Calculated properties

Task: estimate the DFT-r2SCAN result for V₄Mn₅Zn (No. 123) (remark: metallic, and in good metals electrons carry most of the heat).
Answer: bulk-to-shear modulus ratio 1.23, longitudinal wave speed c_L 5.53 km s⁻¹, S-wave velocity V_S 3.45 km s⁻¹, Debye velocity 3.80 km s⁻¹, Debye temperature (Θ_D) 474 K and minimum lattice contribution to the thermal conductivity 1.2 W/(m K)

Task: estimate the DFT-r2SCAN result for Tm₂MoO₆ (No. 15).
Answer: bulk-to-shear modulus ratio 2.29, longitudinal wave speed c_L 5.23 km s⁻¹, S-wave velocity V_S 2.75 km s⁻¹, Debye velocity 3.08 km s⁻¹, Debye temperature (Θ_D) 398 K and minimum lattice contribution to the thermal conductivity 1.1 W/(m K)

Q: What does DFT-r2SCAN give for Mg2NiSn (P63/mmc) (remark: metallic, and in good metals electrons carry most of the heat)?
A: The bulk-to-shear modulus ratio is 1.79, the longitudinal wave speed c_L is 5.08 km s⁻¹, the S-wave velocity V_S is 2.88 km s⁻¹, the Debye velocity is 3.20 km s⁻¹, the Debye temperature (Θ_D) is 363 K and the minimum lattice contribution to the thermal conductivity is 0.87 W/(m K).

Task: estimate the DFT-r2SCAN result for SrZn2As2 (I4/mmm).
Answer: bulk-to-shear modulus ratio 3.09, longitudinal wave speed c_L 3.79 km s⁻¹, S-wave velocity V_S 1.80 km s⁻¹, Debye velocity 2.03 km s⁻¹, Debye temperature (Θ_D) 216 K and minimum lattice contribution to the thermal conductivity 0.53 W/(m K)

Q: What does DFT-r2SCAN give for BaCa₅ (No. 123) (remark: metallic, and in good metals electrons carry most of the heat)?
A: The bulk-to-shear modulus ratio is 2.10, the longitudinal wave speed c_L is 3.57 km s⁻¹, the S-wave velocity V_S is 1.93 km s⁻¹, the Debye velocity is 2.15 km s⁻¹, the Debye temperature (Θ_D) is 178 K and the minimum lattice contribution to the thermal conductivity is 0.32 W/(m K).

Q: What does DFT-r2SCAN give for Sc₃ZnN (No. 65) (remark: metallic, and in good metals electrons carry most of the heat)?
A: The bulk-to-shear modulus ratio is 1.42, the longitudinal wave speed c_L is 6.83 km s⁻¹, the S-wave velocity V_S is 4.11 km s⁻¹, the Debye velocity is 4.55 km s⁻¹, the Debye temperature (Θ_D) is 526 K and the minimum lattice contribution to the thermal conductivity is 1.3 W/(m K).

Q: What does DFT-r2SCAN give for Bi₆Ti₃MoO₁₈ (No. 1)?
A: The bulk-to-shear modulus ratio is 1.46, the longitudinal wave speed c_L is 4.13 km s⁻¹, the S-wave velocity V_S is 2.47 km s⁻¹, the Debye velocity is 2.74 km s⁻¹, the Debye temperature (Θ_D) is 345 K and the minimum lattice contribution to the thermal conductivity is 0.91 W/(m K).

Q: What does r²SCAN+U give for Cr₂TiO₅ (No. 15)?
A: The bulk-to-shear modulus ratio is 1.82, the longitudinal wave speed c_L is 8.65 km s⁻¹, the S-wave velocity V_S is 4.87 km s⁻¹, the Debye velocity is 5.42 km s⁻¹, the Debye temperature (Θ_D) is 744 K and the minimum lattice contribution to the thermal conductivity is 2.2 W/(m K).

Task: estimate the DFT-r2SCAN result for Ti₆CuGa (No. 123) (remark: metallic, and in good metals electrons carry most of the heat).
Answer: bulk-to-shear modulus ratio 2.11, longitudinal wave speed c_L 5.84 km s⁻¹, S-wave velocity V_S 3.15 km s⁻¹, Debye velocity 3.51 km s⁻¹, Debye temperature (Θ_D) 416 K and minimum lattice contribution to the thermal conductivity 1.1 W/(m K)

Task: estimate the DFT-r2SCAN result for Zr3SnO (Cmcm) (remark: metallic, and in good metals electrons carry most of the heat).
Answer: bulk-to-shear modulus ratio 2.71, longitudinal wave speed c_L 5.39 km s⁻¹, S-wave velocity V_S 2.68 km s⁻¹, Debye velocity 3.01 km s⁻¹, Debye temperature (Θ_D) 340 K and minimum lattice contribution to the thermal conductivity 0.86 W/(m K)

Task: estimate the DFT-r2SCAN result for Sc₂Pt₃In (No. 164) (remark: metallic, and in good metals electrons carry most of the heat).
Answer: bulk-to-shear modulus ratio 4.43, longitudinal wave speed c_L 3.99 km s⁻¹, S-wave velocity V_S 1.66 km s⁻¹, Debye velocity 1.88 km s⁻¹, Debye temperature (Θ_D) 215 K and minimum lattice contribution to the thermal conductivity 0.60 W/(m K)

Q: What does r²SCAN+U give for quadruple perovskite TbCu₃Fe₄O₁₂?
A: The bulk-to-shear modulus ratio is 2.06, the longitudinal wave speed c_L is 7.41 km s⁻¹, the S-wave velocity V_S is 4.03 km s⁻¹, the Debye velocity is 4.49 km s⁻¹, the Debye temperature (Θ_D) is 621 K and the minimum lattice contribution to the thermal conductivity is 1.9 W/(m K).